## restructured a-Si3N4 with NH2 and NH, one impact of a neutral 25 eV H atom, incident along the normal, on a line that passes 1.12 Å from N 4.2 Å below the top and 0.41 Å from Si 5.2 Å below the top, slab at 0 K, depths below the host's highest atom, negative above it
r2SCAN molecular dynamics results
remark: the slab is thin for this impact; one trajectory, not a mean; a learned potential made the glass
projectile depth in the 0.1 fs snapshot: -0.89 Å
projectile depth in the 1 fs snapshot: -0.26 Å
projectile depth in the 2 fs snapshot: 0.37 Å
projectile depth in the 2.9 fs snapshot: 1.00 Å
projectile depth in the 3.8 fs snapshot: 1.63 Å
projectile depth in the 4.7 fs snapshot: 2.26 Å

## Si(100)-(2×1), with one F on each dimer atom, one impact of a neutral 50 eV Ar atom, incident at 75° from the normal, on a line that passes 0.63 Å from F 1.5 Å above the top and 1.83 Å from F 1.5 Å above the top, slab at 0 K, depths below the host's highest atom, negative above it
r2SCAN molecular dynamics results
remark: one trajectory, not a mean
projectile depth in the 25.9 fs snapshot: -3.70 Å
projectile depth in the 30.1 fs snapshot: -3.53 Å
projectile depth in the 51.1 fs snapshot: -2.74 Å
projectile depth in the 60 fs snapshot: -2.50 Å
projectile depth in the 72.9 fs snapshot: -2.84 Å
projectile depth in the 111.2 fs snapshot: -4.36 Å